DFT results

Q: What does HSEsol give for C40 TiSi₂ (+1% [11̄00] uniaxial strain)?
A: The electronic density of states near the Fermi level (within about 0.2 eV) is 0.305 states/eV per atom, the E_strained − E_unstrained is 1.461 meV per atom and the uniaxial stress (tension positive) is 3.404 GPa.

Q: What does AM05 give for hexagonal NbCuCo (space group P6₃/mmc)?
A: The electronic density of states near the Fermi level (within about 0.2 eV) is 0.710 states/eV per atom.

Q: What does r2SCAN+D3(BJ) give for trigonal Pr₂GeBr₂ (space group P3̄m1)?
A: The electronic density of states near the Fermi level (within about 0.2 eV) is 2.816 states/eV per atom, the spin polarization P close to the Fermi level is 81.69 % and the largest single-site spin moment (m_max) is 2.073 Bohr magnetons.

Task: estimate the r2SCAN result for B19 WIr (under +3.38% shear between [001] and [100]).
Answer: electronic density of states near the Fermi level (within about 0.2 eV) 0.589 states/eV per atom, mean Fermi speed 5.621 10⁵ m/s, E_strained − E_unstrained 9.051 meV per atom and shear stress component 5.814 GPa